First-principles data

At the PBEsol ΔSCF on HSE06 geometries level, an O atom (bonded to 2 Zr at 1.93 to 1.94 Å with an angle of 157°; 1.2 Å into the amorphous ZrO2 from the interface) in a stack of amorphous ZrO<sub>2</sub>/amorphous SiO<sub>2</sub> heterostructure (remark: atoms' shifts narrowly missed their lab check; one small model of the interface) shows an O 1s BE shift (reference: mean peak position inside the amorphous ZrO<sub>2</sub> film) of -0.43 eV, an initial-state O 1s core-level shift with respect to the average line position inside the a-ZrO<sub>2</sub> of -0.52 eV and a ΔBE(O 1s) from final-state screening (vs. a-ZrO<sub>2</sub> interior average) of 0.09 eV.

According to PBEsol ΔSCF on r2SCAN+rVV10 geometries, an O atom (in Cl4MoO; bonded to Mo) of reacted MoOCl4 (split into Cl3MoO (on O) and Cl (on Hf)) on amorphous HfO<sub>2</sub> with a surface OH density of 6.7 nm⁻² (coverage 0.84 per nm²) (remark: not checked against measurements; one small patch, and a learned potential made the glass; other products may be lower; less sure, as electrons probably drifted into a level that the hole pulls down) has an O 1s core-level shift with respect to Mo-bound O in gaseous MoOCl<sub>4</sub> of -3.00 eV.